Relaxed structures from a DFT study of a Si dangling bond (backed by two Si and one O) near the interface of Al2O3 on Si(001)

They can include metastable forms and reference structures, such as a clean host or a free molecule. Learned potentials proposed many of the starting structures, and made any amorphous part.

A reaction's end (Al54H6O93Si104), relaxed in r2SCAN:
257
Lattice="10.8885 0 0 0 10.8885 0 0.0498 0.3116 31.9149" pbc="T T T"
O 1.41 4.197 0.075
O 4.096 7.137 0.164
Si 0.224 5.286 0.54
Si 5.126 5.92 0.547
Si 5.999 10.429 0.496
Si 8.365 2.585 0.557
Si 7.733 8.762 0.644
Si 10.697 0.456 0.69
Si 2.551 3.171 0.717
Si 3.043 8.261 0.73
Si 6.862 1.337 1.843
Si 1.384 6.955 1.812
Si 9.552 4.169 1.891
Si 6.818 6.97 1.855
Si 9.496 9.699 1.879
Si 1.425 1.546 1.988
Si 4.103 4.339 1.982
Si 4.304 9.694 2.01
Si 5.512 2.839 3.156
Si 8.206 5.592 3.185
Si 0.035 8.314 3.174
Si 8.205 0.136 3.348
Si 2.839 0.157 3.257
Si 10.888 2.86 3.336
Si 2.708 5.656 3.317
Si 5.537 8.27 3.372
Si 4.156 1.544 4.611
Si 6.851 4.215 4.554
Si 9.562 6.962 4.573
Si 1.413 9.67 4.562
Si 9.559 1.5 4.69
Si 1.381 4.249 4.653
Si 4.104 6.959 4.677
Si 6.878 9.642 4.707
Si 0.067 0.125 5.971
Si 5.489 0.159 5.995
Si 2.768 2.878 5.977
Si 8.188 2.889 5.988
Si 0.022 5.615 5.983
Si 5.488 5.561 5.956
Si 2.746 8.334 5.989
Si 8.243 8.286 6.019
Si 1.411 1.498 7.338
Si 4.13 4.229 7.334
Si 9.557 4.245 7.346
Si 6.845 6.921 7.341
Si 4.111 9.683 7.348
Si 9.605 9.668 7.349
Si 6.848 1.518 7.363
Si 1.398 6.965 7.352
Si 2.753 0.139 8.715
Si 8.234 0.144 8.697
Si 0.031 2.861 8.691
Si 5.475 2.882 8.705
Si 2.776 5.591 8.691
Si 8.206 5.587 8.72
Si 0.053 8.324 8.719
Si 5.482 8.304 8.691
Si 4.119 1.509 10.043
Si 1.4 4.228 10.037
Si 6.865 9.664 10.044
Si 9.57 1.504 10.093
Si 6.847 4.225 10.075
Si 4.135 6.939 10.074
Si 9.565 6.979 10.058
Si 1.394 9.673 10.1
Si 5.519 0.173 11.37
Si 2.741 2.845 11.392
Si 8.175 2.852 11.447
Si 0.041 5.61 11.377
Si 5.533 5.607 11.448
Si 2.759 8.289 11.428
Si 8.208 8.316 11.444
Si 0.027 0.136 11.481
Si 4.158 4.172 12.699
Si 9.537 4.286 12.716
Si 4.181 9.682 12.68
Si 1.401 1.515 12.815
Si 6.829 1.476 12.844
Si 1.378 6.928 12.789
Si 6.901 6.961 12.861
Si 9.518 9.676 12.859
Si 2.818 5.513 14.014
Si 10.84 2.936 14.065
Si 5.524 8.416 14.108
Si 2.85 10.984 14.067
Si 5.444 2.854 14.172
Si 8.268 5.565 14.236
Si 10.872 8.269 14.175
Si 8.147 0.14 14.286
Si 4.143 6.968 15.266
Si 1.439 4.186 15.372
Si 1.429 9.669 15.376
Si 9.494 1.653 15.53
Si 6.82 4.188 15.542
Si 4.096 1.464 15.565
Si 9.592 6.934 15.695
Si 6.761 9.673 15.726
Si 0.455 0.6 16.424
Si 2.157 2.277 16.577
Si 2.666 8.133 16.623
Si 5.677 5.896 16.65
Si 0.514 5.798 16.766
Si 7.947 2.723 17.048
Si 7.965 8.089 17.038
Si 5.585 0.422 17.101
O 1.569 7.011 17.174
O 6.844 6.89 17.301
O 6.958 1.377 17.516
H 4.878 5.354 17.766
O 3.595 8.72 17.795
H 0.143 0.311 17.853
O 2.202 2.349 18.241
O 0.426 5.028 18.21
O 8.51 8.744 18.405
O 8.281 3.346 18.477
O 5.187 0.366 18.739
Al 1.073 3.621 19.248
Al 1.614 0.846 19.286
O 1.509 10.021 19.277
Al 7.02 0.882 19.412
Al 3.74 8.266 19.453
O 8.782 0.608 19.602
O 2.517 4.669 19.577
O 5.444 7.622 19.583
O 0.345 2.049 19.68
Al 1.174 6.044 19.747
O 5.439 4.693 19.822
O 7.931 5.618 19.855
Al 8.649 9.635 19.937
Al 6.268 6.161 20.013
O 2.26 7.469 20.003
Al 7.625 3.78 20.145
O 10.701 7.201 20.09
O 6.582 2.291 20.319
O 6.908 10.163 20.327
Al 0.866 8.776 20.353
Al 4.437 11.083 20.424
O 2.894 1.041 20.511
Al 9.831 1.603 20.625
Al 3.918 4.423 20.563
O 0.304 4.673 20.583
Al 9.13 6.635 20.699
O 4.289 9.387 20.712
O 10.18 9.626 20.8
Al 6.034 8.697 20.978
O 8.089 8.109 21.088
O 9.074 3.136 21.158
O 4.142 3.031 21.621
O 6.111 6.629 21.768
O 5.228 0.727 21.93
O 10.618 0.93 22.039
O 3.416 5.492 21.992
Al 2.825 1.9 22.06
Al 5.856 2.497 22.064
O 6.935 4.057 22.051
Al 10.443 4.437 22.143
O 1.386 9.206 22.109
O 9.093 5.691 22.228
O 1.538 3.107 22.382
Al 10.65 10.033 22.512
Al 4.66 6.466 22.739
O 6.229 9.132 22.744
O 7.374 1.667 22.905
Al 8.217 8.444 22.891
Al 6.678 10.927 22.905
Al 8.333 3.116 22.969
Al 2.183 4.643 22.969
O 0.729 5.602 23.058
Al 7.233 5.574 23.092
O 10.006 8.3 23.176
O 8.367 10.219 23.239
O 2.183 0.88 23.328
O 3.99 7.96 23.259
O 10.078 3.169 23.441
Al 2.437 8.765 23.407
Al 0.437 1.807 23.504
Al 10.915 6.991 23.946
O 5.3 2.729 23.959
O 5.498 5.569 23.972
O 7.664 7.143 23.954
O 10.762 10.816 24.242
O 7.961 4.347 24.305
Al 4.992 9.174 24.275
O 3.002 4.137 24.426
O 5.748 10.824 24.501
O 1.475 7.839 24.575
Al 4.767 4.205 24.698
O 3.212 9.751 24.724
Al 9.143 10.489 24.829
Al 2.156 0.439 25.082
Al 5.089 1.421 25.084
O 1.049 2.056 25.288
O 10.261 6.163 25.359
Al 8.88 5.062 25.59
Al 7.405 7.676 25.641
O 5.716 8.283 25.642
O 3.458 1.571 25.682
O 8.55 9.05 25.683
Al 2.329 3.152 25.842
O 8.555 0.615 26.173
Al 2.017 8.446 26.195
O 7.728 6.096 26.442
O 1.451 10.227 26.437
O 4.517 4.347 26.474
O 5.885 2.023 26.558
O 1.859 4.907 26.565
O 9.882 4.224 26.807
O 3.481 7.438 26.755
Al 0.289 5.755 26.914
Al 3.415 5.702 27.045
Al 7.364 1.381 27.174
O 0.812 7.533 27.186
Al 8.224 9.765 27.343
Al 5.197 8.115 27.416
O 2.752 2.883 27.71
Al 4.743 2.873 27.676
O 7.258 8.294 27.67
Al 0.42 10.871 27.739
O 9.935 9.741 27.919
Al 9.685 2.984 27.994
O 7.974 2.654 28.174
Al 7.622 6.594 28.168
O 7.056 10.895 28.209
O 10.629 1.528 28.336
O 5.669 6.548 28.263
O 4.689 9.432 28.373
O 9.443 6.894 28.523
Al 10.627 8.157 28.459
O 0.519 5.235 28.678
O 4.444 1.362 28.775
Al 1.917 4.201 28.82
O 3.348 5.255 28.814
Al 2.715 1.551 28.942
O 1.81 10.951 28.932
O 5.624 3.778 28.953
Al 5.461 10.758 29.118
O 7.968 5.234 29.297
Al 5.019 5.398 29.411
Al 7.304 3.64 29.533
Al 9.821 5.419 29.62
O 9.907 3.523 29.684
O 1.659 2.716 29.869
O 0.499 8.652 29.878
Al 10.869 2.098 30.184
H 1.79 7.029 30.421
Al 1.401 9.968 30.38
H 2.372 6.63 30.655
O 5.707 10.914 30.84
O 0.421 0.465 31.044
O 5.512 5.565 31.036
O 7.539 3.171 31.16
O 10.293 6.013 31.175
H 8.197 8.693 31.173
H 3.402 2.847 31.549
O 2.619 9.591 31.489
O 9.789 2 31.892

A reaction's end (Al54H6O93Si104), relaxed in r2SCAN:
257
Lattice="10.8885 0 0 0 10.8885 0 0.0498 0.3116 31.9149" pbc="T T T"
O 1.417 4.303 0.058
O 4.021 7.074 0.125
Si 8.357 2.583 0.546
Si 0.189 5.333 0.536
Si 5.108 5.916 0.538
Si 6.012 10.418 0.485
Si 7.748 8.762 0.642
Si 10.693 0.453 0.68
Si 2.551 3.277 0.699
Si 3.019 8.226 0.726
Si 6.853 1.34 1.836
Si 1.356 6.968 1.833
Si 6.802 6.98 1.841
Si 1.445 1.576 1.928
Si 9.541 4.174 1.878
Si 9.493 9.711 1.89
Si 4.103 4.369 2.015
Si 4.298 9.679 1.981
Si 2.839 0.171 3.219
Si 5.507 2.843 3.156
Si 8.193 5.599 3.172
Si 0.024 8.334 3.191
Si 8.197 0.148 3.349
Si 0.009 2.869 3.308
Si 2.695 5.678 3.333
Si 5.532 8.28 3.365
Si 6.846 4.225 4.55
Si 4.148 1.543 4.6
Si 1.374 4.253 4.649
Si 9.548 6.967 4.569
Si 1.415 9.696 4.552
Si 9.565 1.514 4.674
Si 4.099 6.98 4.681
Si 6.871 9.651 4.705
Si 0.065 0.141 5.965
Si 5.483 0.166 5.991
Si 2.763 2.881 5.969
Si 8.192 2.901 5.978
Si 0.013 5.622 5.977
Si 5.482 5.572 5.952
Si 8.235 8.292 6.017
Si 2.743 8.358 5.986
Si 1.406 1.508 7.337
Si 4.125 4.235 7.327
Si 9.553 4.254 7.345
Si 6.839 6.93 7.34
Si 1.393 6.978 7.34
Si 9.602 9.677 7.34
Si 6.847 1.528 7.352
Si 4.108 9.697 7.351
Si 2.749 0.151 8.716
Si 8.231 0.153 8.69
Si 0.028 2.871 8.69
Si 5.474 2.891 8.697
Si 2.771 5.601 8.682
Si 8.201 5.597 8.718
Si 0.05 8.333 8.712
Si 5.477 8.313 8.69
Si 4.118 1.519 10.04
Si 1.399 4.239 10.033
Si 6.863 9.673 10.04
Si 9.567 1.511 10.089
Si 6.844 4.232 10.072
Si 4.13 6.945 10.07
Si 9.562 6.988 10.054
Si 1.391 9.681 10.097
Si 5.518 0.182 11.367
Si 2.741 2.855 11.388
Si 8.172 2.859 11.444
Si 0.039 5.619 11.374
Si 5.53 5.614 11.445
Si 2.756 8.297 11.425
Si 8.207 8.325 11.441
Si 0.024 0.143 11.478
Si 4.157 4.18 12.699
Si 9.536 4.293 12.713
Si 4.179 9.689 12.677
Si 1.4 1.523 12.811
Si 6.827 1.484 12.842
Si 1.376 6.935 12.788
Si 6.899 6.968 12.858
Si 9.516 9.683 12.857
Si 2.816 5.52 14.014
Si 10.839 2.942 14.062
Si 5.523 8.422 14.106
Si 2.849 10.992 14.065
Si 5.444 2.862 14.172
Si 8.267 5.571 14.234
Si 10.872 8.276 14.174
Si 8.145 0.147 14.283
Si 4.143 6.973 15.265
Si 1.438 4.191 15.371
Si 1.431 9.675 15.375
Si 9.493 1.658 15.527
Si 6.821 4.193 15.544
Si 4.095 1.47 15.565
Si 9.592 6.94 15.692
Si 6.76 9.68 15.725
Si 0.454 0.605 16.422
Si 2.156 2.282 16.577
Si 2.667 8.138 16.623
Si 5.678 5.902 16.651
Si 0.514 5.804 16.765
Si 7.949 2.725 17.05
Si 7.966 8.095 17.035
Si 5.585 0.427 17.102
O 1.568 7.016 17.17
O 6.844 6.899 17.298
O 6.959 1.38 17.516
H 0.14 0.316 17.849
H 4.879 5.361 17.768
O 3.597 8.719 17.797
O 2.2 2.351 18.241
O 0.428 5.032 18.208
O 8.514 8.748 18.401
O 8.287 3.345 18.479
O 5.186 0.369 18.739
Al 1.066 3.623 19.25
Al 1.613 0.847 19.287
O 1.505 10.022 19.274
Al 7.022 0.881 19.414
Al 3.742 8.263 19.455
O 8.784 0.606 19.605
O 2.509 4.669 19.587
O 5.444 7.617 19.592
O 0.343 2.049 19.679
O 5.429 4.694 19.823
Al 1.171 6.045 19.752
O 7.93 5.612 19.859
Al 8.65 9.632 19.937
Al 6.267 6.155 20.026
O 2.259 7.469 20.003
O 10.7 7.203 20.091
Al 7.633 3.775 20.15
O 6.584 2.291 20.319
O 6.91 10.159 20.323
Al 0.867 8.777 20.353
Al 4.435 11.086 20.426
O 2.89 1.04 20.515
Al 9.834 1.597 20.63
Al 3.912 4.423 20.571
O 0.289 4.675 20.579
Al 9.132 6.627 20.704
O 4.288 9.389 20.709
O 10.18 9.625 20.802
Al 6.032 8.7 20.978
O 8.091 8.104 21.087
O 9.077 3.129 21.165
O 4.139 3.028 21.622
O 6.113 6.619 21.779
O 5.233 0.725 21.928
O 10.627 0.928 22.041
O 3.416 5.489 22.002
Al 2.816 1.904 22.061
Al 5.855 2.496 22.067
O 6.936 4.054 22.052
Al 10.449 4.428 22.148
O 1.39 9.209 22.109
O 9.095 5.684 22.232
O 1.531 3.114 22.379
Al 10.653 10.031 22.514
Al 4.661 6.461 22.75
O 6.229 9.131 22.743
O 7.374 1.665 22.909
Al 8.22 8.439 22.89
Al 6.68 10.925 22.906
Al 8.335 3.113 22.973
Al 2.183 4.641 22.98
O 0.729 5.601 23.059
Al 7.232 5.57 23.096
O 10.009 8.298 23.178
O 8.368 10.215 23.239
O 2.187 0.89 23.339
O 3.993 7.958 23.259
Al 2.44 8.766 23.407
Al 0.436 1.797 23.519
O 10.08 3.161 23.451
O 5.296 2.73 23.959
O 5.496 5.564 23.984
Al 10.916 6.987 23.951
O 7.666 7.141 23.954
O 10.762 10.817 24.241
O 7.961 4.342 24.306
Al 4.994 9.173 24.274
O 2.995 4.129 24.437
O 5.753 10.823 24.502
O 1.478 7.838 24.574
Al 4.758 4.201 24.709
O 3.221 9.757 24.717
Al 9.145 10.486 24.829
Al 2.171 0.44 25.093
Al 5.095 1.421 25.084
O 1.055 2.046 25.308
O 10.263 6.154 25.362
Al 8.88 5.057 25.59
Al 7.407 7.672 25.642
O 5.718 8.28 25.642
O 3.468 1.575 25.701
O 8.556 9.046 25.686
Al 2.332 3.147 25.87
O 8.574 0.616 26.171
Al 2.015 8.434 26.197
O 7.72 6.086 26.436
O 1.458 10.217 26.433
O 4.496 4.332 26.487
O 5.898 2.024 26.55
O 1.853 4.888 26.582
O 9.878 4.221 26.813
O 3.48 7.426 26.753
Al 0.282 5.74 26.927
Al 3.401 5.694 27.068
Al 7.372 1.373 27.165
O 0.817 7.515 27.182
Al 8.241 9.748 27.349
Al 5.192 8.097 27.41
Al 4.734 2.846 27.675
O 7.265 8.281 27.67
Al 0.427 10.871 27.732
O 2.755 2.865 27.763
O 9.952 9.725 27.932
Al 9.678 2.979 27.996
O 7.967 2.647 28.174
Al 7.618 6.579 28.161
O 7.074 10.882 28.199
O 10.618 1.521 28.336
O 5.662 6.534 28.262
O 4.697 9.412 28.374
O 9.447 6.87 28.497
Al 10.639 8.13 28.463
O 4.466 1.332 28.748
O 0.519 5.223 28.694
O 3.323 5.278 28.849
Al 1.914 4.185 28.853
O 1.796 10.933 28.94
Al 2.739 1.521 29.026
O 5.604 3.769 28.957
Al 5.484 10.739 29.097
O 7.959 5.226 29.296
Al 5.007 5.392 29.42
Al 7.288 3.634 29.527
Al 9.813 5.411 29.618
O 9.896 3.515 29.687
O 1.638 2.706 29.905
O 0.516 8.573 29.891
Al 10.849 2.078 30.176
Al 1.368 9.926 30.371
O 5.723 10.887 30.824
O 0.381 0.428 31.031
H 3.438 0.629 31.018
O 5.525 5.55 31.041
H 3.137 1.304 31.158
O 7.526 3.156 31.152
O 10.252 6.039 31.172
H 8.218 8.697 31.173
H 3.447 3.105 31.494
O 2.581 9.541 31.486
O 9.781 1.995 31.888

A reaction's end (Al54H6O93Si104), relaxed in r2SCAN:
257
Lattice="10.8885 0 0 0 10.8885 0 0.0498 0.3116 31.9149" pbc="T T T"
O 1.415 4.304 0.06
O 4.02 7.074 0.126
Si 8.357 2.584 0.547
Si 0.188 5.334 0.537
Si 5.107 5.916 0.539
Si 6.012 10.418 0.486
Si 7.748 8.762 0.643
Si 10.692 0.453 0.68
Si 2.548 3.278 0.701
Si 3.019 8.227 0.725
Si 6.853 1.34 1.836
Si 1.355 6.97 1.833
Si 6.802 6.98 1.841
Si 1.443 1.577 1.93
Si 9.54 4.175 1.879
Si 9.492 9.712 1.891
Si 4.102 4.369 2.015
Si 4.298 9.68 1.981
Si 2.838 0.171 3.219
Si 5.506 2.844 3.157
Si 8.191 5.599 3.173
Si 0.023 8.334 3.192
Si 8.195 0.148 3.349
Si 0.007 2.869 3.309
Si 2.693 5.679 3.334
Si 5.531 8.28 3.366
Si 4.147 1.543 4.6
Si 6.845 4.225 4.55
Si 9.547 6.967 4.57
Si 1.414 9.696 4.552
Si 9.564 1.514 4.675
Si 1.373 4.254 4.65
Si 4.099 6.98 4.682
Si 6.87 9.651 4.706
Si 0.064 0.14 5.965
Si 5.482 0.166 5.992
Si 2.762 2.881 5.97
Si 8.191 2.901 5.979
Si 0.012 5.622 5.978
Si 5.481 5.571 5.953
Si 8.233 8.292 6.017
Si 2.742 8.357 5.986
Si 1.405 1.508 7.338
Si 4.124 4.234 7.327
Si 9.552 4.254 7.346
Si 6.838 6.929 7.341
Si 1.393 6.977 7.341
Si 9.601 9.677 7.34
Si 6.846 1.528 7.352
Si 4.107 9.696 7.352
Si 2.748 0.15 8.716
Si 8.23 0.152 8.691
Si 0.027 2.87 8.691
Si 5.473 2.89 8.698
Si 2.77 5.6 8.682
Si 8.2 5.596 8.719
Si 0.049 8.333 8.713
Si 5.476 8.312 8.691
Si 4.117 1.518 10.04
Si 1.398 4.238 10.033
Si 6.862 9.673 10.041
Si 9.566 1.51 10.09
Si 6.843 4.232 10.072
Si 4.129 6.945 10.07
Si 9.562 6.988 10.054
Si 1.39 9.68 10.098
Si 5.517 0.181 11.368
Si 2.74 2.855 11.389
Si 8.171 2.859 11.444
Si 0.038 5.618 11.374
Si 5.529 5.614 11.445
Si 2.755 8.296 11.425
Si 8.206 8.324 11.442
Si 0.023 0.142 11.479
Si 4.157 4.179 12.699
Si 9.535 4.293 12.713
Si 4.178 9.688 12.677
Si 1.399 1.522 12.811
Si 6.826 1.483 12.842
Si 1.375 6.935 12.788
Si 6.898 6.967 12.858
Si 9.516 9.682 12.857
Si 2.815 5.519 14.014
Si 10.838 2.942 14.062
Si 5.522 8.422 14.106
Si 2.848 10.991 14.065
Si 5.443 2.861 14.172
Si 8.266 5.57 14.234
Si 10.871 8.275 14.174
Si 8.144 0.146 14.284
Si 4.142 6.973 15.264
Si 1.438 4.19 15.371
Si 1.43 9.675 15.375
Si 9.493 1.658 15.527
Si 6.819 4.193 15.544
Si 4.095 1.469 15.564
Si 9.591 6.939 15.693
Si 6.76 9.678 15.725
Si 0.453 0.605 16.422
Si 2.155 2.281 16.577
Si 2.666 8.138 16.623
Si 5.676 5.901 16.651
Si 0.513 5.803 16.765
Si 7.949 2.725 17.049
Si 7.965 8.094 17.035
Si 5.585 0.427 17.101
O 1.567 7.016 17.17
O 6.843 6.897 17.299
O 6.959 1.379 17.516
H 0.139 0.315 17.849
H 4.875 5.361 17.767
O 3.597 8.718 17.797
O 2.2 2.351 18.24
O 0.428 5.032 18.208
O 8.514 8.747 18.401
O 8.287 3.345 18.478
O 5.187 0.369 18.739
Al 1.067 3.623 19.25
Al 1.614 0.847 19.286
O 1.505 10.022 19.274
Al 7.022 0.881 19.414
Al 3.742 8.262 19.454
O 8.784 0.606 19.604
O 2.51 4.669 19.585
O 5.444 7.617 19.592
O 0.344 2.049 19.679
O 5.43 4.694 19.823
Al 1.172 6.045 19.752
O 7.931 5.612 19.858
Al 8.651 9.632 19.937
Al 6.268 6.155 20.026
O 2.26 7.469 20.002
Al 7.633 3.775 20.15
O 10.701 7.203 20.091
O 6.585 2.291 20.319
O 6.91 10.159 20.322
Al 0.867 8.777 20.352
Al 4.435 11.086 20.425
O 2.89 1.04 20.515
Al 9.835 1.597 20.629
Al 3.913 4.423 20.57
O 0.292 4.674 20.579
Al 9.133 6.627 20.703
O 4.289 9.389 20.709
O 10.18 9.625 20.802
Al 6.033 8.7 20.977
O 8.091 8.104 21.087
O 9.077 3.13 21.164
O 4.14 3.028 21.621
O 6.114 6.619 21.778
O 5.233 0.725 21.928
O 10.627 0.928 22.041
O 3.417 5.489 22.002
Al 2.817 1.904 22.061
Al 5.855 2.496 22.066
O 6.936 4.054 22.052
Al 10.45 4.429 22.148
O 1.39 9.209 22.108
O 9.095 5.684 22.232
O 1.532 3.114 22.38
Al 10.653 10.031 22.514
Al 4.662 6.46 22.749
O 6.23 9.131 22.742
O 7.374 1.665 22.909
Al 8.221 8.44 22.889
Al 6.68 10.925 22.906
Al 8.336 3.113 22.972
Al 2.184 4.641 22.98
O 0.73 5.601 23.059
Al 7.232 5.57 23.096
O 10.01 8.298 23.178
O 8.368 10.215 23.239
O 2.187 0.89 23.338
O 3.993 7.958 23.259
O 10.08 3.161 23.45
Al 2.44 8.766 23.407
Al 0.436 1.797 23.518
O 5.295 2.73 23.958
O 5.496 5.564 23.984
Al 10.916 6.987 23.951
O 7.666 7.141 23.954
O 10.762 10.817 24.241
O 7.962 4.342 24.306
Al 4.995 9.173 24.274
O 2.995 4.131 24.439
O 5.753 10.823 24.502
O 1.478 7.839 24.574
Al 4.758 4.201 24.709
O 3.222 9.757 24.717
Al 9.145 10.486 24.829
Al 2.171 0.44 25.092
Al 5.095 1.421 25.084
O 1.055 2.046 25.307
O 10.263 6.154 25.362
Al 8.88 5.057 25.59
Al 7.407 7.672 25.642
O 5.718 8.28 25.642
O 3.468 1.575 25.7
O 8.557 9.046 25.686
Al 2.333 3.146 25.87
O 8.574 0.616 26.171
Al 2.015 8.434 26.198
O 7.72 6.087 26.436
O 1.458 10.217 26.433
O 5.898 2.024 26.55
O 4.497 4.333 26.487
O 1.854 4.887 26.585
O 9.878 4.221 26.813
O 3.481 7.426 26.753
Al 0.282 5.74 26.927
Al 3.402 5.694 27.069
Al 7.373 1.373 27.165
O 0.817 7.515 27.183
Al 8.241 9.748 27.349
Al 5.193 8.098 27.41
Al 4.735 2.846 27.676
O 7.264 8.281 27.67
Al 0.427 10.872 27.733
O 2.757 2.864 27.762
O 9.952 9.726 27.932
Al 9.678 2.979 27.997
O 7.967 2.647 28.175
Al 7.619 6.579 28.161
O 7.074 10.883 28.199
O 10.619 1.522 28.336
O 5.662 6.534 28.262
O 4.697 9.412 28.375
O 9.446 6.871 28.498
Al 10.639 8.131 28.464
O 4.467 1.332 28.748
O 0.518 5.224 28.695
O 3.323 5.277 28.849
Al 1.914 4.185 28.85
O 1.795 10.934 28.94
Al 2.74 1.522 29.027
O 5.604 3.769 28.957
Al 5.484 10.739 29.097
O 7.959 5.226 29.296
Al 5.007 5.392 29.421
Al 7.289 3.634 29.527
Al 9.813 5.411 29.619
O 9.896 3.515 29.687
O 1.639 2.707 29.904
O 0.516 8.574 29.892
Al 10.85 2.079 30.176
Al 1.367 9.927 30.371
O 5.725 10.888 30.825
O 0.381 0.429 31.032
H 3.423 0.627 31.019
O 5.524 5.551 31.042
H 3.151 1.315 31.154
O 7.525 3.157 31.153
O 10.251 6.04 31.173
H 8.219 8.697 31.174
H 3.444 3.103 31.497
O 2.582 9.543 31.485
O 9.78 1.996 31.889
